ScHfPdCu [F-43m, no. 216] | r²SCAN | nearest neighbours (Hf–Pd) 2.83 Å | nearest neighbours (Sc–Cu) 2.83 Å | nearest neighbours (Sc–Pd) 2.83 Å
Sc4RhPd5 [C2/m] | r²SCAN | nearest neighbours (Sc–Pd) 2.66 Å | nearest neighbours (Sc–Rh) 2.66 Å | nearest neighbours (Rh–Pd) 2.81 Å
Zr3Pt4Si4 [Immm, no. 71] | r²SCAN | nearest neighbours (Pt–Si) 2.37 Å | nearest neighbours (Zr–Si) 2.79 Å
Ba2Ag3Al [Fmmm, no. 69] | r²SCAN | nearest neighbours (Ag–Al) 2.63 Å | nearest neighbours (Ba–Ag) 3.56 Å
YSc [Pmma, no. 51] | r²SCAN | nearest neighbours (Sc–Sc) 3.39 Å | nearest neighbours (Y–Sc) 3.39 Å
AgZn2Al [R3m, no. 160] | r²SCAN | nearest neighbours (Zn–Zn) 2.66 Å | nearest neighbours (Zn–Al) 2.72 Å | nearest neighbours (Ag–Zn) 2.76 Å
Fe14IrZn [Cmmm, no. 65] | r²SCAN | nearest neighbours (Fe–Fe) 2.45 Å | nearest neighbours (Fe–Ir) 2.51 Å | nearest neighbours (Fe–Zn) 2.51 Å
Na6O(PO4)I [F-43m, no. 216] | r²SCAN | nearest neighbours (P–O) 1.56 Å | nearest neighbours (Na–O) 2.23 Å | nearest neighbours (Na–I) 3.35 Å